Hf$_4$SeS$_3$Te$_4$, 2D form by PBEsol (remark: doubtful) -> electron work function 4.81 eV